Formula; Space group; System; Method; Remark; E(+2/+1) - E_VBM [eV]; E_CBM - E(+2/+1) [eV]; E(+1/0) - E_VBM [eV]; E_CBM - E(+1/0) [eV]
ordered Mg₀.₂₅Zn₀.₇₅Se; P4̄3m, no. 215; Ti-on-Mg substitution, an ordered alloy; DD-RSH-CAM; "less sure for a partly filled d or f shell; this method missed its lab check"; 0.45; 2.92; 1.75; 1.62